DFT results

formula & symmetry & case & theory & remark & result & experiment \\
\hline
Mn-Fe-Os-Pt compound Mn$_{3}$Fe$_{2}$OsPt$_{4}$ & P4/mmm, #123 & - & PBE & - & magnetic moment 0.00 μB per atom & - \\
Li14Si3O13 & P-1 & - & HSE06 & - & calculated least direct gap 6.74 eV & - \\
cesium sodium indium hydride (Cs$_{2}$NaInH$_{6}$) & R$\bar{3}$m, #166 & gap: G0W0, wavelength: 589, thickness: 500 & r2SCAN with independent particles and G0W0's gap & - & spread of the onset of absorption between polarisations 0.18 eV; absorption coefficient at 589 nm 0.00 per μm; electronic permittivity by independent particles 3.17; Abbe number 28.5 & - \\
mercury gallium selenide (Hg$_{3}$Ga$_{4}$Se$_{9}$) & C2, #5 & - & an optimally tuned hybrid with spin-orbit coupling & - & calculated band gap 1.72 eV & - \\
2H-CsNiF$_{3}$ & - & - & r2SCAN+U+rVV10 & the magnetic order is undecided & magnetic moment 0.40 μB per atom & CsNiF3 (phase not stated): saturation moment per atom 0.12 μB (4.2 K, not the form ordering near 2.7 K) \\
Ba2FeOsO6 & Fm-3m & - & PBE & - & magnetic moment 0.00 μB per atom & - \\
NaGeO(AsO4) & C2/c & - & r2SCANh & - & calculated least direct gap 4.24 eV; density 4.75 g/cm³ & - \\
Li-Zr-Pt-Tl compound LiZrPtTl & F$\bar{4}$3m, #216 & - & r2SCAN+rVV10 & - & density 11.88 g/cm³; cohesive energy 4.67 eV/atom & - \\
Co2ZnGa2 & C2/m & - & r2SCAN & - & density 7.77 g/cm³; energy above competing phases 96 meV/atom; cohesive energy 3.39 eV/atom; states at Fermi level 0.54 per eV per atom & - \\
PdGeF$_{6}$ & R$\bar{3}$, #148 & - & r2SCAN+rVV10 & - & magnetic moment 0.00 μB per atom & - \\
rubidium silver nickel fluoride (RbAgNi$_{2}$F$_{6}$) & R32, #155 & - & r2SCAN+U & - & largest atomic moment 1.74 μB; magnetisation 0.00 T; lead of parallel spins over the best other order -61 meV per magnetic atom & - \\
lanthanum nickel boride (LaNi$_{3}$B$_{2}$) & P6/mmm, #191 & - & PBE & - & density 7.80 g/cm³; energy above competing phases 147 meV/atom; cohesive energy 5.48 eV/atom; states at Fermi level 0.90 per eV per atom & - \\
rhombohedral Bi2Te3 & R-3m & no spin & r2SCAN+rVV10 & - & calculated band gap 0.70 eV & Bi2Te3 (rhombohedral, R-3m): band gap 0.14 eV \\
Ba$_{2}$BC$_{2}$N$_{2}$(CN) & Cm, #8 & - & r2SCAN & - & electronic permittivity 5.25; lowest optical vibration at Γ -8 cm⁻¹; highest vibration at Γ, with the longitudinal shift 2122 cm⁻¹ & - \\
K-Ra-Bi compound KRaBi & F$\bar{4}$3m, #216 & - & HSE06 & - & calculated band gap 0.86 eV & - \\
La-Au-Al compound LaAuAl & Imm2, #44 & - & r2SCAN & - & volume 23.7 Å³ per atom & - \\
lithium zinc fluoride (LiZnF$_{3}$) & Pnma, #62 & - & r2SCAN & - & magnetic moment 0.00 μB per atom & - \\
silver mercury bromide (AgHgBr$_{3}$) & Cc, #9 & - & r2SCAN+rVV10 & - & volume 29.9 Å³ per atom & - \\
silver mercury iodide (AgHgI$_{3}$) & Cc, #9 & - & r2SCAN+rVV10 & - & formation energy -0.29 eV per atom & - \\
Na3RhH4 & Cmcm & - & r2SCAN & - & density 2.75 g/cm³; energy above competing phases 7 meV/atom; cohesive energy 2.59 eV/atom & - \\
CaZnOS & P63mc & - & r2SCAN & - & density 3.69 g/cm³; energy above competing phases 8 meV/atom & density 3.66 g/cm³ (hexagonal, calculated from lattice parameters) \\
yttrium osmium boride (YOsB$_{2}$) & Pnma, #62 & - & PBE & - & density 9.97 g/cm³; energy above competing phases -3 meV/atom; cohesive energy 6.84 eV/atom; states at Fermi level 0.42 per eV per atom & - \\
Cu$_{3}$SbSe$_{4}$ & I$\bar{4}$2m, #121 & - & r2SCAN+rVV10 & - & density 5.85 g/cm³; energy above competing phases -5 meV/atom; cohesive energy 3.47 eV/atom; states at Fermi level 0.23 per eV per atom & density 6 g/cm³ (298 K, pycnometric) \\
calcium gold germanide (Ca$_{2}$Au$_{2}$Ge) & C2/c, #15 & - & r2SCAN & - & shear modulus 21 GPa; Young's modulus 57 GPa & - \\